Calculated properties

crystal	symmetry	theory	result
cubic Li3HTe	Pm-3m, No. 221	r2SCAN	shortest Li–H distance 2.10 angstrom; shortest Li–Te distance 2.97 angstrom
orthorhombic CoTe2O5	Pbcn, No. 60	r²SCAN+U	shortest Te–O distance 1.86 angstrom; shortest Co–O distance 2.11 angstrom
Cs3BiO4	P-1	r2SCAN	shortest Bi–O distance 2.03 angstrom; shortest Cs–O distance 2.91 angstrom
LiNi2Si	Fm-3m	r2SCAN	shortest Li–Ni distance 2.38 angstrom; shortest Ni–Si distance 2.38 angstrom
NbPd8Al2	C2/m	r2SCAN	shortest Pd–Al distance 2.51 angstrom; shortest Nb–Pd distance 2.64 angstrom
orthorhombic Ga2AgLa6	Immm, No. 71	r2SCAN	NN Ga–Ga separation 2.56 angstrom; shortest La–Ga distance 3.09 angstrom; shortest La–Ag distance 3.25 angstrom
tetragonal FeV4Ge3	I4/mcm, No. 140	r2SCAN	NN Fe–Fe separation 2.40 angstrom; NN Ge–Ge separation 2.40 angstrom; shortest Fe–Ge distance 2.50 angstrom; shortest V–Ge distance 2.56 angstrom
tetragonal In2PtRhBa	P4/nmm, No. 129	r2SCAN	shortest Rh–In distance 2.67 angstrom; shortest Pt–In distance 2.74 angstrom; shortest Ba–Rh distance 3.46 angstrom
triclinic KCa2(HPO4)(H2PO4)3·2H2O	P1, No. 1	r2SCAN	shortest H–O distance 0.97 angstrom; shortest P–O distance 1.50 angstrom; shortest Ca–O distance 2.30 angstrom; shortest K–O distance 2.66 angstrom
Ca2InSbN	P4/mmm	r2SCAN	shortest In–N distance 2.31 angstrom; shortest Ca–N distance 2.45 angstrom; shortest Ca–Sb distance 3.37 angstrom
orthorhombic ZnSb2O3Cl2	Pnma, No. 62	r²SCAN+rVV10	shortest Sb–O distance 1.95 angstrom; shortest Zn–O distance 2.05 angstrom; shortest Zn–Cl distance 2.24 angstrom
tetragonal MnZr3	P4/mmm, No. 123	r2SCAN	shortest Zr–Mn distance 2.96 angstrom; NN Zr–Zr separation 3.17 angstrom
BaPt2Au	R-3m	r2SCAN	shortest Pt–Au distance 2.70 angstrom; shortest Ba–Pt distance 2.95 angstrom
tetragonal AlW4Nb5	P4/mmm, No. 123	r2SCAN	shortest Nb–W distance 2.75 angstrom; shortest Nb–Al distance 2.79 angstrom
orthorhombic Sn2CaS4	Pnma, No. 62	r²SCAN+rVV10	shortest Sn–S distance 2.37 angstrom; shortest Ca–S distance 2.78 angstrom
monoclinic Pd2Gd5O12	C2/m, No. 12	r2SCAN	shortest Pd–O distance 1.97 angstrom; shortest Gd–O distance 2.30 angstrom
monoclinic Ga4Ca3Sr2	P21/c, No. 14	r2SCAN	NN Ga–Ga separation 2.45 angstrom; shortest Ca–Ga distance 3.13 angstrom; shortest Sr–Ga distance 3.33 angstrom
tetragonal MnNdO4	I41/amd, No. 141	r²SCAN+U	shortest Mn–O distance 1.69 angstrom; shortest Nd–O distance 2.42 angstrom
Fr2CdSn	Cmcm	r2SCAN	shortest Cd–Sn distance 2.77 angstrom; shortest Fr–Cd distance 4.13 angstrom
orthorhombic Rh2CuF11	Iba2, No. 45	r²SCAN+rVV10	shortest Rh–F distance 1.83 angstrom; shortest Cu–F distance 1.88 angstrom
orthorhombic Li4SbS4	Cmcm, No. 63	r2SCAN	shortest Li–S distance 2.36 angstrom; shortest Sb–S distance 2.42 angstrom
monoclinic C18H14Cl2CoN2	P2/c, No. 13	r²SCAN+rVV10	shortest H–C distance 1.08 angstrom; shortest N–C distance 1.33 angstrom; NN C–C separation 1.37 angstrom; shortest N–Co distance 2.03 angstrom; shortest Co–Cl distance 2.24 angstrom
orthorhombic MgAcON	Pca21, No. 29	r2SCAN	shortest Mg–O distance 1.97 angstrom; shortest Mg–N distance 2.14 angstrom; shortest Ac–O distance 2.53 angstrom
rhombohedral Al2ScCON	R-3m, No. 166	r2SCAN	shortest Al–O distance 1.86 angstrom; shortest Al–N distance 1.90 angstrom; shortest Al–C distance 2.00 angstrom; shortest Sc–O distance 2.12 angstrom; shortest Sc–C distance 2.37 angstrom